Calculated properties

Compound & Symmetry & observed & Functional & Result \\
\hline
Sc$_{2}$SbS (110) surface & Pnma & - & r2SCAN meta-GGA & work function Φ 3.0 eV \\
Tm2Hf2O7 & Ama2 & - & r2SCAN meta-GGA & formation energy from the elements -3.9 eV/atom \\
diiron trioxide (110) surface & Pnnm & Fe2O3 (haematite, R-3c): mean surface energy = 1.357 J/m² (surface free energy in vacuo) & r2SCAN meta-GGA & γ$_{surf}$ 1.0 J m-2 \\
NaNbN2 & Pna21 & - & r2SCAN meta-GGA & magnetic moment 0.0 Bohr magnetons per atom \\
Ni$_{16}$Y$_{2}$Ca$_{8}$GeSi$_{3}$ & P2$_{1}$/c & - & r2SCAN meta-GGA & formation energy from the elements -0.3 eV/atom \\
calcium copper zinc oxide Ca$_{7}$CuZn$_{8}$O$_{16}$ & Pmn2$_{1}$ & - & GGA-PBEsol & calculated bandgap 0.8 eV \\
Zn$_{12}$Mg$_{4}$AcNaN$_{12}$ & P1 & - & r²SCANh & cell volume per atom 13 Å^3/atom \\
tungsten molybdenum oxide WMoO$_{6}$ & P2$_{1}$/m & - & r²SCAN+U & K$_{0}$ 51 GPa \\
Hg$_{2}$Ba$_{2}$NaCsSe$_{2}$S$_{2}$F$_{2}$ (010) surface & C2/m & - & r²SCAN+rVV10 & VBM depth below vacuum 2.7 eV \\
ZrNbO4 & C2/m & - & r2SCAN meta-GGA & cell volume per atom 14 Å^3/atom \\
ZnCdSi$_{2}$As$_{4}$ & I-4 & - & r²SCAN+rVV10 & calculated bandgap 1.3 eV \\
sodium lithium tin nitride NaLiSn$_{2}$N$_{2}$ & Pm & - & HSE06 hybrid DFT & calculated bandgap 1.6 eV \\